Simulation summary

Calculations on an isolated Ir atom adsorbed at the B-type ledge of Ag(111) (triangular microfacet geometry) with transition-state theory on r2SCAN+rVV10 (remark: this method missed its lab check on barriers; the adatom is metastable, as it's lower once it enters or rearranges the surface; functionals disagree on its spin) yield an edge-diffusion jump rate per path along the base of the step at 25 °C of 1200 s⁻¹, an edge-diffusion jump rate per path along the base of the step at 100 °C of 83000 s⁻¹, an edge-diffusion jump rate per path along the base of the step at 250 °C of 1.1e+07 s⁻¹ and an edge-diffusion jump rate per path along the base of the step at 400 °C of 1.6e+08 s⁻¹. Calculations on a single Pd adatom at a close-packed step of Al(100) with transition-state theory on r2SCAN+rVV10 (remark: this method missed its lab check on barriers) yield an edge-diffusion jump rate per path along the base of the step at 25 °C of 55 s⁻¹, an edge-diffusion jump rate per path along the base of the step at 100 °C of 8100 s⁻¹, an edge-diffusion jump rate per path along the base of the step at 250 °C of 2.4e+06 s⁻¹ and an edge-diffusion jump rate per path along the base of the step at 400 °C of 5.7e+07 s⁻¹. Calculations on a single Pd adatom at an A step (with a square microfacet) of Ti(0001) with transition-state theory on RPBE with PBEsol's prefactor (remark: the same calculation in r2SCAN+rVV10 missed its lab check on barriers) yield an edge-diffusion jump rate per path along the base of the step at 25 °C of 1.1e+08 s⁻¹, an edge-diffusion jump rate per path along the base of the step at 100 °C of 7.8e+08 s⁻¹, an edge-diffusion jump rate per path along the base of the step at 250 °C of 7.6e+09 s⁻¹ and an edge-diffusion jump rate per path along the base of the step at 400 °C of 2.7e+10 s⁻¹. With transition-state theory on RPBE with PBEsol's prefactor, we obtain for a single Hf adatom at a close-packed step of Ta(110) (remark: the same calculation in r2SCAN+rVV10 missed its lab check on barriers) an edge-diffusion jump rate per path along the base of the step at 25 °C of 1.1e+06 s⁻¹, an edge-diffusion jump rate per path along the base of the step at 100 °C of 1.9e+07 s⁻¹, an edge-diffusion jump rate per path along the base of the step at 250 °C of 5e+08 s⁻¹ and an edge-diffusion jump rate per path along the base of the step at 400 °C of 3e+09 s⁻¹. With transition-state theory on RPBE, we obtain for a single indium adatom at an A-type step, with its square microfacet, on Co(0001) (remark: the same calculation in r2SCAN+rVV10 missed its lab check on barriers; only a scale, as the barrier is under 3 kT) an edge-diffusion jump rate per path along the base of the step at 250 °C of 9.9e+10 s⁻¹ and an edge-diffusion jump rate per path along the base of the step at 400 °C of 1.8e+11 s⁻¹. Calculations on a single tantalum adatom at an A-type step, with its square microfacet, on Cu(111) with transition-state theory on r2SCAN+rVV10 (remark: this method missed its lab check on barriers; the adatom is metastable, as it's lower once it enters or rearranges the surface; functionals disagree on its spin) yield an edge-diffusion jump rate per path along the base of the step at 25 °C of 1.4e+07 s⁻¹, an edge-diffusion jump rate per path along the base of the step at 100 °C of 1.5e+08 s⁻¹, an edge-diffusion jump rate per path along the base of the step at 250 °C of 2.4e+09 s⁻¹ and an edge-diffusion jump rate per path along the base of the step at 400 °C of 1.1e+10 s⁻¹. Calculations on a single Pt adatom at a close-packed step of W(110) with transition-state theory on r2SCAN+rVV10 (remark: this method missed its lab check on barriers; the slab's magnetism may be an artefact) yield an edge-diffusion jump rate per path along the base of the step at 25 °C of 6200 s⁻¹, an edge-diffusion jump rate per path along the base of the step at 100 °C of 310000 s⁻¹, an edge-diffusion jump rate per path along the base of the step at 250 °C of 2.7e+07 s⁻¹ and an edge-diffusion jump rate per path along the base of the step at 400 °C of 3.2e+08 s⁻¹. Calculations on an isolated Ni atom adsorbed at the B-type ledge of Hf(0001) (triangular microfacet geometry) with transition-state theory on RPBE with PBEsol's prefactor (remark: the same calculation in r2SCAN+rVV10 missed its lab check on barriers; the program warned about an electronic state; only a scale, as the barrier is under 3 kT) yield an edge-diffusion jump rate per path along the base of the step at 250 °C of 1.1e+11 s⁻¹ and an edge-diffusion jump rate per path along the base of the step at 400 °C of 2.1e+11 s⁻¹.